Computed values

1. GaPtPdTi [I-4m2]: DFT (r2SCAN) absolute value of the spin moment μS at the Ti site (SOC included) 0.42 μ_B, absolute value of the spin moment μS at the Pd site (SOC included) 0.20 μ_B, total spin magnetic moment with spin-orbit coupling 0.90 μB per formula unit
2. SnFeCu6S8 [F-43m]: DFT (r2SCAN) absolute value of the spin moment μS at the Cu site (SOC included) 0.17 μ_B, absolute value of the spin moment μS at the Fe site (SOC included) 3.32 μ_B, total spin magnetic moment with spin-orbit coupling 2.03 μB per formula unit
3. CoZnTl2F6 [Fm-3m]: r2SCAN+U absolute value of the spin moment μS at the Co site (SOC included) 2.66 μ_B
4. W2Mn3Co [R-3m]: DFT (r2SCAN) absolute value of the spin moment μS at the Co site (SOC included) 0.57 μ_B, total spin magnetic moment with spin-orbit coupling 2.15 μB per formula unit
5. VUCsBr6 [P312]: r2SCAN+U+rVV10 absolute value of the spin moment μS at the U site (SOC included) 2.66 μ_B, absolute value of the spin moment μS at the V site (SOC included) 2.60 μ_B, total spin magnetic moment with spin-orbit coupling 5.90 μB per formula unit
6. LiSrPuBr6 [P-31c]: r2SCAN+rVV10 absolute value of the spin moment μS at the Pu site (SOC included) 4.64 μ_B, total spin magnetic moment with spin-orbit coupling 4.86 μB per formula unit
7. Eu2H2ICl [P4mm]: DFT (r2SCAN) absolute value of the spin moment μS at the Eu site (SOC included) 6.68 μ_B, total spin magnetic moment with spin-orbit coupling 13.96 μB per formula unit
8. Tl2Cu3FeTe4 [C222]: r2SCAN+rVV10 absolute value of the spin moment μS at the Fe site (SOC included) 3.33 μ_B
9. Bi2Mn2Ca [P-3m1]: r2SCAN+rVV10 absolute value of the spin moment μS at the Mn site (SOC included) 4.31 μ_B
10. EuCuBi [P63/mmc]: r2SCAN+rVV10 absolute value of the spin moment μS at the Eu site (SOC included) 6.86 μ_B, total spin magnetic moment with spin-orbit coupling 7.01 μB per formula unit
11. Sr2PdNpO6 [C2/m]: DFT (r2SCAN) absolute value of the spin moment μS at the Np site (SOC included) 0.90 μ_B
12. NaCrSnS4 [Pm]: DFT (r2SCAN) absolute value of the spin moment μS at the Cr site (SOC included) 2.77 μ_B
13. SnNi6Cr [P4/mmm]: DFT (r2SCAN) absolute value of the spin moment μS at the Cr site (SOC included) 2.36 μ_B, total spin magnetic moment with spin-orbit coupling 2.24 μB per formula unit
14. LaCrIrO6 [P-31c]: r2SCAN+U absolute value of the spin moment μS at the Cr site (SOC included) 2.21 μ_B, absolute value of the spin moment μS at the Ir site (SOC included) 0.94 μ_B, absolute value of the spin moment μS at the O site (SOC included) 0.16 μ_B
15. NpLi2K2S4 [C2/m]: DFT (r2SCAN) absolute value of the spin moment μS at the Np site (SOC included) 2.78 μ_B, total spin magnetic moment with spin-orbit coupling 2.86 μB per formula unit
16. K3NpV2Se6 [C2/m]: r2SCAN+rVV10 absolute value of the spin moment μS at the Np site (SOC included) 3.06 μ_B, absolute value of the spin moment μS at the V site (SOC included) 2.19 μ_B, total spin magnetic moment with spin-orbit coupling 7.88 μB per formula unit
17. TiNpI6 [P-31m]: r2SCAN+U+rVV10 absolute value of the spin moment μS at the Np site (SOC included) 3.67 μ_B, absolute value of the spin moment μS at the Ti site (SOC included) 0.91 μ_B, total spin magnetic moment with spin-orbit coupling 2.88 μB per formula unit
18. PaAgKTe3 [Cmcm]: r2SCAN+rVV10 absolute value of the spin moment μS at the Pa site (SOC included) 0.99 μ_B
19. Sr2CrAmO6 [P21/c]: r2SCAN+U absolute value of the spin moment μS at the Cr site (SOC included) 2.34 μ_B, absolute value of the spin moment μS at the Am site (SOC included) 3.85 μ_B, total spin magnetic moment with spin-orbit coupling 6.85 μB per formula unit
20. Np2CeK3Te6 [C2/m]: r2SCAN+rVV10 absolute value of the spin moment μS at the Ce site (SOC included) 1.06 μ_B, absolute value of the spin moment μS at the Np site (SOC included) 3.71 μ_B, total spin magnetic moment with spin-orbit coupling 8.76 μB per formula unit
21. TaCs2Br5Cl [I4mm]: r2SCAN+rVV10 absolute value of the spin moment μS at the Ta site (SOC included) 0.51 μ_B
22. Cu3Bi4SrO12 [Im-3]: r2SCAN+U absolute value of the spin moment μS at the Cu site (SOC included) 0.61 μ_B
23. UMn4P2 [P42/mnm]: DFT (r2SCAN) absolute value of the spin moment μS at the U site (SOC included) 2.35 μ_B, absolute value of the spin moment μS at the Mn site (SOC included) 3.18 μ_B
24. Al2CuIr2MnZr2 [P-4m2]: DFT (r2SCAN) absolute value of the spin moment μS at the Mn site (SOC included) 3.73 μ_B